| Crystal | Space group | System | Method | Work function [eV] |
|---|---|---|---|---|
| PtPdGe2 | Pmn21 | (010) surface, 17.2 Å film | GGA-PBEsol | 4.73 |